First-principles data

Task: estimate the r2SCAN with independent particles and HSE06's gap, at long wavelengths result for PaTaO5 [Pbcm].
Answer: long-wave birefringence by independent particles 0.111 and long-wave refractive index by independent particles 2.08

Q: What does r2SCAN with independent particles and HSE06's gap, at long wavelengths give for MoSi2-type Al<sub>2</sub>Os?
A: The long-wave birefringence by independent particles is 0.124 and the long-wave refractive index by independent particles is 3.65.

Task: estimate the r2SCAN+U with independent particles and r2SCAN+U's gap, at long wavelengths result for double perovskite MoMnBa<sub>2</sub>O<sub>6</sub>.
Answer: long-wave birefringence by independent particles 0.000 and long-wave refractive index by independent particles 2.37

Task: estimate the r2SCAN with independent particles and HSE06's gap, at long wavelengths result for InMgAgSe<sub>3</sub> [Cm].
Answer: long-wave birefringence by independent particles 0.034 and long-wave refractive index by independent particles 2.46

Q: What does r2SCAN+rVV10 with independent particles and HSE06's gap, at long wavelengths give for ZnCu<sub>2</sub>SiSe<sub>4</sub> [Pmn2<sub>1</sub>]?
A: The long-wave birefringence by independent particles is 0.084 and the long-wave refractive index by independent particles is 2.71.

Task: estimate the r2SCAN+rVV10 with independent particles and HSE06's gap, at long wavelengths result for hexagonal GaInO<sub>3</sub> [P6<sub>3</sub>/mmc].
Answer: long-wave birefringence by independent particles 0.024 and long-wave refractive index by independent particles 1.94

Q: What does r2SCAN+U with independent particles and r2SCAN+U's gap, at long wavelengths give for W<sub>2</sub>ZnCuO<sub>8</sub> [P-1]?
A: The long-wave birefringence by independent particles is 0.235 and the long-wave refractive index by independent particles is 2.44.

Q: What does r2SCAN+U with independent particles and r2SCAN+U's gap, at long wavelengths give for Mo<sub>4</sub>Gd<sub>2</sub>O<sub>15</sub> [P-1]?
A: The long-wave birefringence by independent particles is 0.065 and the long-wave refractive index by independent particles is 2.15.

Task: estimate the r2SCAN with independent particles and HSE06's gap, at long wavelengths result for Cd<sub>5</sub>TeS<sub>4</sub> [I-4m2].
Answer: long-wave birefringence by independent particles 0.002 and long-wave refractive index by independent particles 2.40

Task: estimate the r2SCAN+U with independent particles and r2SCAN+U's gap, at long wavelengths result for V<sub>2</sub>FeO<sub>6</sub> [C2/m].
Answer: long-wave birefringence by independent particles 0.272 and long-wave refractive index by independent particles 2.52

Q: What does r2SCAN+U with independent particles and r2SCAN+U's gap, at long wavelengths give for Ti2VO4 [Fdd2]?
A: The long-wave birefringence by independent particles is 0.103 and the long-wave refractive index by independent particles is 2.73.

Task: estimate the r2SCAN+rVV10 with independent particles and HSE06's gap, at long wavelengths result for GaMgCuSe<sub>3</sub> [Cm].
Answer: long-wave birefringence by independent particles 0.046 and long-wave refractive index by independent particles 2.56